Computed values

According to r2SCAN+U, double perovskite Ba2NiWO6 (at 600 K) has a frequency below which phonons contribute 50% of κL of 76 cm-1 and a frequency below which phonons contribute 90% of κL of 359 cm-1.

At the DFT-r2SCAN level, monoclinic Co1 P3 Si3 (space group P21, No. 4) (remark: signs depend on the cell's orientation) shows a piezoelectric constant d14 of -0.5 pC/N, a piezoelectric constant d16 of -0.3 pC/N, a piezoelectric constant d21 of 0.1 pC/N, a piezoelectric constant d22 of -0.2 pC/N, a piezoelectric constant d23 of 0.1 pC/N and a piezoelectric constant d25 of 0.2 pC/N.

At the PBEsol + spin-orbit coupling level, cubic ordered Hf0.25Zr0.75C (space group Pm-3m, No. 221) shows a Tc assuming an effective Coulomb repulsion μ* of 0.10 of 0.00 K and a Tc assuming an effective Coulomb repulsion μ* of 0.16 of 0.00 K.

According to r2SCAN and r2SCAN+rVV10, Ca4Al2(CO3)(OH)12·5H2O (space group P1) has a largest linear electro-optic coefficient of 0.66 pm/V, a maximum electro-optic figure of merit n³r of 2.64 pm/V and a maximum electro-optic figure of merit n³r/ε (ε along the field) of 0.40 pm/V.

At the DFT-r2SCAN level, tetragonal yttrium nickel gallium silicide YNi2GaSi (space group P4/nmm, No. 129) shows a Tc assuming an effective Coulomb repulsion μ* of 0.10 of 1.0 K and a Tc assuming an effective Coulomb repulsion μ* of 0.16 of 0.19 K.

At the r2SCAN+rVV10 level, ZnBeTe2 (space group I-42d) (at 600 K) shows a median free path of the heat carriers of 84 nm, a median heat-carrier speed of 2.2 km s⁻¹ and a median lifetime of heat-carrying phonons of 40 ps.

According to DFT-r2SCAN, monazite-type BiPO4 (at 300 K) has a frequency below which phonons contribute 50% of κL of 59 cm-1 and a frequency below which phonons contribute 90% of κL of 468 cm-1.

According to DFT-r2SCAN, hexagonal intermetallic BaIr2In9 (space group P6/mmm, No. 191) has a centroid of the Ba-projected phonon DOS of 50 cm-1, a centroid of the Ir-projected phonon DOS of 120 cm-1 and a centroid of the In-projected phonon DOS of 107 cm-1.

According to HSE06 + spin-orbit coupling, conduction-band electrons in trigonal Ca3 S1 Te2 (space group P-3m1, No. 164) has a Seebeck coefficient at 600 K and a carrier concentration of 1e+18 cm⁻³ of -576 μV/K, a Seebeck coefficient at 600 K and a carrier concentration of 1e+19 cm⁻³ of -378 μV/K, a Seebeck coefficient at 600 K and a carrier concentration of 1e+20 cm⁻³ of -190 μV/K and a Seebeck coefficient at 600 K and a carrier concentration of 1e+21 cm⁻³ of -58 μV/K.

According to r2SCAN+rVV10, orthorhombic barium indium titanium sulfide Ba2InTiS5 (space group Cmc21, No. 36) (at 600 K) has an upper cut-off frequency enclosing 50% of the integrated spectral thermal conductivity κ(ω) for 100 nm grains of 42 cm-1 and an upper cut-off frequency enclosing 90% of the integrated spectral thermal conductivity κ(ω) for 100 nm grains of 151 cm-1.

According to r2SCAN+U, trigonal nickel platinum fluoride NiPtF6 (space group P-31c, No. 163) (at 300 K) has an intragrain lattice thermal conductivity along a for a grain size of 100 nm of 4.8 W/m-K, an intragranular κ_lat along the b axis (grain size 100 nm) of 4.8 W/m-K and a κL along c in a single 100 nm grain of 7.1 W/m-K.

At the HSE06 + spin-orbit coupling level, conduction-band electrons in hexagonal potassium selenide K2Se2 (space group P-62m, No. 189) shows a Seebeck coefficient at 300 K and a carrier concentration of 1e+18 cm⁻³ of -484 μV/K, a Seebeck coefficient at 300 K and a carrier concentration of 1e+19 cm⁻³ of -291 μV/K, a Seebeck coefficient at 300 K and a carrier concentration of 1e+20 cm⁻³ of -131 μV/K and a Seebeck coefficient at 300 K and a carrier concentration of 1e+21 cm⁻³ of -64 μV/K.